Crystal, System, Functional, Result
product-side complex on the gas-phase ligand-exchange pathway from SnCl₂ + In(CH₃)₃ to Sn(CH₃)Cl + In(CH₃)₂Cl, singlet state, ωB97X-D3(BJ), relative entropy at 298 K and 1 bar (vs. separated reactants) -181.5 J/(mol K); Cl–In distance for the extra bond between the two reactants 2.56 Å; Cl-In MBO (additional reactant–reactant bond) 0.46; Hirshfeld charge of the first reactant fragment -0.08 e
encounter complex in the gas-phase protolytic reaction of BCl₃ with CH₃C(O)OH yielding BCl₂OC(CH₃)(O) and HCl, singlet state, ωB97X-D3(BJ), relative entropy at 298 K and 1 bar (vs. separated reactants) -166.9 J/(mol K); Hirshfeld charge of the first reactant fragment -0.35 e
pre-reaction complex of the gas-phase reaction Si(CH₃)₃(OCH₃) + SiCl(OSiH₃)₃ → SiCl(CH₃)₃ + Si(OCH₃)(OSiH₃)₃, singlet; second reactant: a molecular model of a chloride; surface modeled: silica, ωB97X-D3(BJ), relative entropy at 298 K and 1 bar (vs. separated reactants) -203.8 J/(mol K); Hirshfeld charge of the first reactant fragment 0.07 e
an intermediate of the gas-phase protolysis MoCp2Cl2 + N2H4 → Mo(NH2NH)Cp2Cl + HCl, "singlet, whose only reacting bonds are the old H-N and the new Mo-N", ωB97X-D3(BJ), relative entropy at 298 K and 1 bar (vs. separated reactants) -183.5 J/(mol K); Hirshfeld charge of the first reactant fragment -0.14 e
reactant complex (RC) for the ligand-exchange reaction GeCl(CH₃)₃ + Al(CH₃)₃ → Ge(CH₃)₄ + Al(CH₃)₂Cl in the gas phase, singlet state, ωB97X-D3(BJ), relative entropy at 298 K and 1 bar (vs. separated reactants) -158.4 J/(mol K); Hirshfeld charge of the first reactant fragment 0.27 e
intermediate formed when CuI undergoes gas-phase ligand exchange with Al(CH₃)₂Cl to yield CuCl and Al(CH₃)₂I, "spin singlet, original and newly formed bonds coexisting", ωB97X-D3(BJ), relative entropy at 298 K and 1 bar (vs. separated reactants) -159.6 J/(mol K); Hirshfeld charge of the first reactant fragment 0.19 e
exit-channel complex of the gas-phase ZrF₄ + Si₂Cl₆ → Zr(SiCl₃)F₃ + SiCl₃F silylation, singlet state, ωB97X-D3(BJ), relative entropy at 298 K and 1 bar (vs. separated reactants) -147.2 J/(mol K); Zr–Cl distance for the extra bond between the two reactants 2.69 Å; Zr-Cl MBO (additional reactant–reactant bond) 0.42; Hirshfeld charge of the first reactant fragment -0.19 e
reactant complex (RC) for the ligand-exchange reaction Al(CH₃)₂Cl + TiCl₄ → Al(CH₃)Cl₂ + Ti(CH₃)Cl₃ in the gas phase, singlet state, ωB97X-D3(BJ), relative entropy at 298 K and 1 bar (vs. separated reactants) -163.4 J/(mol K); Cl–Ti distance for the extra bond between the two reactants 2.49 Å; Cl-Ti MBO (additional reactant–reactant bond) 0.61; Hirshfeld charge of the first reactant fragment -0.01 e
reactant complex (RC) for the ligand-exchange reaction ScCl₃ + GeH₄ → ScHCl₂ + GeH₃Cl in the gas phase, singlet state, ωB97X-D3(BJ), relative entropy at 298 K and 1 bar (vs. separated reactants) -110.3 J/(mol K); Sc–Ge distance for the extra bond between the two reactants 3.15 Å; Sc-Ge MBO (additional reactant–reactant bond) 0.22; Hirshfeld charge of the first reactant fragment -0.23 e
the reactant complex of the gas-phase abstraction Pt(CH3)2(cod) + O → Pt(cyclo[CH2CH2CHCHCH2CHCHCH])(CH3)2 + OH, "triplet; cod: 1,5-cyclooctadiene", ωB97X-D3(BJ), relative entropy at 298 K and 1 bar (vs. separated reactants) -116.3 J/(mol K); Pt–O distance for the extra bond between the two reactants 2.10 Å; Pt-O MBO (additional reactant–reactant bond) 0.74; Hirshfeld charge of the first reactant fragment 0.28 e; Nα − Nβ on the first reactant fragment 0.72
encounter complex in the gas-phase protolytic reaction of Ta(CH₃)(OH)₂Cl₂ with H₂O yielding Ta(OH)₃Cl₂ and CH₄, singlet state, ωB97X-D3(BJ), relative entropy at 298 K and 1 bar (vs. separated reactants) -136.5 J/(mol K); Hirshfeld charge of the first reactant fragment -0.20 e
intermediate formed when Hf(CH₃)Cl₃ undergoes gas-phase ligand exchange with Al(CH₃)₃ to yield Hf(CH₃)₂Cl₂ and Al(CH₃)₂Cl, "spin singlet, original and newly formed bonds coexisting", ωB97X-D3(BJ), relative entropy at 298 K and 1 bar (vs. separated reactants) -187.8 J/(mol K); Hf–Al distance for the extra bond between the two reactants 2.78 Å; Hf-Al MBO (additional reactant–reactant bond) 0.16; Hf–C distance for the extra bond between the two reactants 2.62 Å; Hf-C MBO (additional reactant–reactant bond) 0.35; Hirshfeld charge of the first reactant fragment -0.12 e